First-principles data

ClF3 adsorbed on chlorinated monoclinic HfO2(-111), with 2.3 terminal Cl and 6.9 bridging Cl per nm² (coverage 0.76 per nm², intact) was studied in RPBE-D3//r²SCAN+rVV10 (remark: not checked against measurements; partly dissociated, with a bond stretched by over 18%; at best metastable, as a reacted form is lower in r2SCAN+rVV10), where its binding energy to the surface (negative if bound) equals -0.27 eV.